DFT results

* unsupported (001) nanosheet comprising 2 cationic layers of m-Hf₀.₅Zr₀.₅O₂ (P21/c), alternately stacked Hf and Zr planes, 2 F replacing one O at a coverage of 2 substitution(s) per 27 Å² cell on each face: r2SCAN+rVV10 (remark: not checked against measurements) effective coordination number (ECoN) of cation layer 1 from the higher-vacuum-level surface 6.6, effective coordination number (ECoN) of cation layer 2 from the higher-vacuum-level surface 6.5